First-principles data

At the r2SCAN + T-matrix and Boltzmann transport level, a Ca_Ga center in monoclinic gallia (Ga_oct site, charge state -1, scattering by free carriers not included, isotropic average) (remark: this method missed its lab check on dopants that give free carriers; the defect's scattering is probably a little low) shows a threshold defect concentration (10% decrease in lattice thermal conductivity κ_lat, 300 K) of 8.5e+19 per cm³.